Computed values

InGa5P3As3 (space group No. 6), uniaxially strained by -3% along [100] by MACE-MPA-0 (machine-learned potential) -> elastic strain energy 6.482 meV per atom, stress along the uniaxial loading direction (positive for tension) -2.954 GPa
YSc2N3 (yttrium scandium nitride) (space group No. 164), uniaxially strained by +1.6% along [1-100] by DFT-r2SCAN -> elastic strain energy 3.097 meV per atom, stress along the uniaxial loading direction (positive for tension) 5.397 GPa
Mn-Fe-Ni compound Mn3Fe2Ni5 (space group No. 123), biaxially strained by -0.75% in the (001) plane by PET-OMat-S (machine-learned potential) -> elastic strain energy 0.796 meV per atom, average in-plane stress (tensile positive) -1.364 GPa
InGaPAs (space group P3m1), -3% uniaxial strain along [0001] by DFT (LDA) -> elastic strain energy 9.342 meV per atom, stress along the uniaxial loading direction (positive for tension) -4.220 GPa
rhombohedral LaGaO3, biaxially strained by -1.5% in the (0001) plane by DFT-PBEsol -> elastic strain energy 6.561 meV per atom, average in-plane stress (tensile positive) -5.801 GPa
Co2Ni3Si10 (cobalt nickel silicide) (space group No. 166), biaxially strained by -0.8% in the (0001) plane by MACE-MPA-0 (machine-learned potential) -> elastic strain energy 1.640 meV per atom, average in-plane stress (tensile positive) -2.496 GPa
Pb2SeTe (space group No. 166), biaxially strained by +0.5% in the (0001) plane by GFN1-xTB (tight binding) -> elastic strain energy 0.366 meV per atom, average in-plane stress (tensile positive) 0.412 GPa
SnSi4C (space group No. 8), -2.25% biaxial strain in (010), no Poisson relaxation by MACE-MPA-0 (machine-learned potential) -> elastic strain energy 12.73 meV per atom, average in-plane stress (tensile positive) -4.954 GPa
SnSi2 (tin silicide) (space group No. 74), shear strain of +4.5% between the [100] and [001] directions by GFN1-xTB (tight binding) -> elastic strain energy 6.558 meV per atom, shear stress σ_s 1.861 GPa
ZrNiSn half-Heusler, +2% biaxial strain in (001), no Poisson relaxation by PET-MAD-S 1.6 (machine-learned potential) -> elastic strain energy 13.10 meV per atom, average in-plane stress (tensile positive) 5.318 GPa
TaNbMo2S8 (tantalum niobium molybdenum sulfide) (space group No. 44), biaxially strained by +2% in the (010) plane by PBE+D3(BJ) -> elastic strain energy 10.94 meV per atom, average in-plane stress (tensile positive) 4.949 GPa
TiTa2V5C4 (titanium tantalum vanadium carbide) (space group No. 156), biaxially strained by -3% in the (0001) plane by MACE-MPA-0 (machine-learned potential) -> elastic strain energy 29.20 meV per atom, average in-plane stress (tensile positive) -13.69 GPa
BaCl2 (barium chloride) (space group No. 62), biaxially strained by -1.5% in the (100) plane by MACE-MPA-0 (machine-learned potential) -> elastic strain energy 2.121 meV per atom, average in-plane stress (tensile positive) -0.757 GPa
GeSi3O8 (space group Immm), +3% shear strain between [010] and [001] by MACE-MPA-0+D3(BJ) (machine-learned potential) -> elastic strain energy 2.296 meV per atom, shear stress σ_s 2.975 GPa
Al4As3Sb (space group No. 8), biaxially strained by +1.5% in the (010) plane by SevenNet-0+D3(BJ) (machine-learned potential) -> elastic strain energy 3.919 meV per atom, average in-plane stress (tensile positive) 1.726 GPa
TiVO4 (titanium vanadium oxide) (space group No. 7), shear strain of +1.12% between the [001] and [010] directions by PET-OMat-S (machine-learned potential) -> elastic strain energy 0.603 meV per atom, shear stress σ_s 1.493 GPa